Simulation summary

Formula; Symmetry; Functional; Result
Sr2PtGe3; Pmm2; r2SCAN meta-GGA; "NN Pt–Ge separation 2.42 Å; shortest Ge–Ge bond length 2.50 Å; NN Sr–Ge separation 3.34 Å; NN Sr–Pt separation 3.36 Å"
monoclinic K₂Cu₂NiF₆; C2/m; r2SCAN+U; effective mass of electrons 0.74 mₑ